{"compound": "PbSiGe2", "space_group": "R3m", "method": "PET-OMAD-S (machine-learned potential)", "shear modulus (Hill average) [GPa]": 19.63, "Young's modulus (Hill average) [GPa]": 52.42, "elastic constant C11 [GPa]": 80.31, "elastic constant C12 [GPa]": 39.80, "elastic constant C13 [GPa]": 36.61, "elastic constant C33 [GPa]": 89.80}
{"compound": "hexagonal GaP", "experiment": "GaP (F-43m): shear modulus = 56 GPa (polycrystal, 298 K), Young's modulus = 139 GPa (polycrystal, 298 K)", "method": "DFT (PBE)", "shear modulus (Hill average) [GPa]": 50.54, "Young's modulus (Hill average) [GPa]": 124.0, "elastic constant C11 [GPa]": 149.4, "elastic constant C12 [GPa]": 45.87, "elastic constant C13 [GPa]": 29.38}
{"compound": "B8MgSr", "space_group": "Pmn2_1", "method": "MACE-MPA-0 (machine-learned potential)", "shear modulus (Hill average) [GPa]": 80.59, "Young's modulus (Hill average) [GPa]": 204.6}
{"compound": "Al2Ga2GeO8", "space_group": "Cm", "method": "SevenNet-l3i5 (machine-learned potential)", "shear modulus (Hill average) [GPa]": 80.13, "Young's modulus (Hill average) [GPa]": 205.6, "Poisson's ratio (Hill average)": 0.282, "longitudinal speed of sound in a polycrystal [km/s]": 7.517, "transverse speed of sound in a polycrystal [km/s]": 4.139, "elastic Debye temperature [K]": 622.1}
{"compound": "Ni3PdSi2Sn2", "space_group": "Pm", "method": "PET-OMat-S (machine-learned potential)", "shear modulus (Hill average) [GPa]": 39.06, "Young's modulus (Hill average) [GPa]": 105.5}
{"compound": "AsBiGaIn", "space_group": "P3m1", "method": "DFT-LDA", "remark": "doubtful", "shear modulus (Hill average) [GPa]": 25.20, "Young's modulus (Hill average) [GPa]": 65.30, "elastic constant C11 [GPa]": 90.41, "elastic constant C12 [GPa]": 39.71, "elastic constant C13 [GPa]": 27.15, "elastic constant C33 [GPa]": 110.5}
{"compound": "FePdPt2", "space_group": "P4/mmm", "method": "PET-OMat-S (machine-learned potential)", "remark": "not the ground state", "shear modulus (Hill average) [GPa]": 74.64, "Young's modulus (Hill average) [GPa]": 197.2, "elastic constant C11 [GPa]": 243.5, "elastic constant C12 [GPa]": 156.9, "elastic constant C13 [GPa]": 149.6, "elastic constant C33 [GPa]": 251.6}
{"compound": "AgBr2Cu", "space_group": "R-3m", "method": "GFN1-xTB (tight binding)", "shear modulus (Hill average) [GPa]": 14.15, "Young's modulus (Hill average) [GPa]": 39.43, "elastic constant C11 [GPa]": 78.20, "elastic constant C12 [GPa]": 48.00, "elastic constant C13 [GPa]": 56.00}